DFT results

Crystal & System & Theory & Remark & In 3d XPS binding-energy shift from the element's average in the defect-free film (mean over 5 In-occupied sites) [eV] & Minimum In 3d core-level shift (CLS) across 5 In sites, referenced to the mean In binding energy in the defect-free film [eV] & Highest indium 3d binding-energy shift among the 5 sites occupied by indium, with that element's mean in the defect-free film taken as zero [eV] & Zn 2p XPS binding-energy shift from the element's average in the defect-free film (mean over 7 Zn-occupied sites) [eV] & Minimum Zn 2p core-level shift (CLS) across 7 Zn sites, referenced to the mean Zn binding energy in the defect-free film [eV] & Highest zinc 2p binding-energy shift among the 7 sites occupied by zinc, with that element's mean in the defect-free film taken as zero [eV] \\
\hline
amorphous InGaZnO4 (cooled at 3 K/ps) & nearest metal to an H on metal at an O vacancy holding one H (charge +1) & HSE06 ΔSCF on r2SCAN geometries & not checked against measurements; a learned potential made the glass; without the cell's charged background, about 0.2 eV higher per unit of positive charge; some sites include a lasting rearrangement of the glass & 0.20 & -0.30 & 0.74 & 0.25 & -0.12 & 0.73 \\